Calculated properties

r2SCANh gives CdCu2GeSTe3 (Cm, #8) a calculated energy gap of 0.8 eV.
HSE06 hybrid DFT gives Cu2BeGeTe4 (I-42m) (temperature: 300) a τ_4ph⁻¹/τ_tot⁻¹ for heat-carrying phonons at T = 300 K (HSE06, Boltzmann equation) of 15.1 % and a κ-weighted median phonon MFP (HSE06, BTE, 300 K) of 197.9 nm.